DFT results

We ran r2SCAN+rVV10 on HfW2O8 in P-3m1 and found that its ∂E<sub>g</sub>/∂p is -22.2 meV/GPa, its calculated V(dE_g/dV) is 0.17 eV, its calculated rate of change of the minimum vertical gap with the natural logarithm of volume is -0.20 eV and its bulk modulus (K) is 7.8 GPa. In experiments on HfW2O8 (α, P213), the bulk modulus is 69 GPa (298 K).

When Mg2V2O7 in C2/c is calculated with r²SCAN, the ∂E<sub>g</sub>/∂p is 33.3 meV/GPa, the calculated V(dE_g/dV) is -1.64 eV, the calculated rate of change of the minimum vertical gap with the natural logarithm of volume is -0.65 eV and the bulk modulus (K) is 49.3 GPa.